First-principles data

Formula; Symmetry; System; Functional; Remark; Formation enthalpy [eV]
Si3CGe2; P3m1, trigonal; neutral copper interstitial (Cu_i), 24-atom supercell, referenced to the pure elements; PET-MAD-S 1.6 (machine-learned potential); -; 1.11
HfTaN2; P-6m2, hexagonal; neutral tantalum vacancy (V_Ta), 36-atom supercell, referenced to the pure elements; DFT (PBE); -; 2.20
InGaPAs; R3m, rhombohedral; neutral hydrogen interstitial (H_i), biaxially strained by -0.75% in the (0001) plane (ordered-cell indices), supercell of 28 atoms, chemical potentials of the pure elements; DFT (PBE); -; 1.58
In3GaAl2N6; P3m1; neutral F interstitial, 36-atom cell, from the pure elements; DFT (PBEsol); -; -0.74
AlPS2Se2; P-4, tetragonal; neutral phosphorus vacancy (V_P), 24-atom supercell, referenced to the pure elements; PBE+D3(BJ); -; 3.90
TiSnS4; P2/m, monoclinic; neutral tin vacancy (V_Sn), 24-atom supercell, referenced to the pure elements; DFT (PBE); doubtful: it includes the strain energy of another functional's geometry; 2.53
theta-CuGa2; P4/mmm; neutral Cu vacancy, 24-atom cell, Ga-rich; PET-OMAD-S (machine-learned potential); -; 0.13
W4MoN5; P-6m2, hexagonal; neutral nitrogen vacancy (V_N) (site 3 of 3), 40-atom supercell, referenced to the pure elements; PET-OMAD-S (machine-learned potential); -; 0.82
Ga2AlAs3; Imm2; neutral Ga interstitial, 30-atom cell, from the pure elements; BLYP; doubtful: it includes the strain energy of another functional's geometry; 3.17